Calculated properties

## Y6VO12 (space group R-3)
DFT-r2SCAN results
electronic density of states near the Fermi level (within about 0.4 eV): 0.385 states/eV per atom
spin polarization near the Fermi level: -37.89 %
largest local magnetic moment (spin contribution): 0.158 μ_B